{"compound": "amorphous InGaZnO4 of low density (5.53 g/cm³)", "system": "O atom (bonded to 2 Ga and 2 Zn at 1.84 to 2.47 Å), defect-free, quenched sample 3", "method": "r2SCAN with semicore states", "remark": "such values missed their lab check; a learned potential made the glass", "quadrupole coupling C_Q of ¹⁷O [MHz]": -4.16}